* Li4Be3(PO4)3I (P-43n): DFT-r2SCAN P 3p PDOS per atom integrated over occupied states 1.1, occupied P 3p band center relative to the valence band maximum -6.01 eV, O 2p PDOS per atom integrated over occupied states 5.1, occupied O 2p band center relative to the valence band maximum -3.59 eV, I 5p PDOS per atom integrated over occupied states 5.6, occupied I 5p band center relative to the valence band maximum -0.06 eV
* Ti4CuN2 (Cmcm): DFT-r2SCAN perceptual lightness L* 77, color coordinate a* 1, b* 5, CIELAB chroma C* 5